DFT results

Formula; Symmetry; Method; Result
Ra2LuSbO6; Fm-3m; r2SCAN; energy of formation -2.9 eV per atom
Li3Zn; Fm-3m; isotropic Eliashberg theory in PBEsol; superconducting temperature by isotropic Eliashberg theory 3.4 K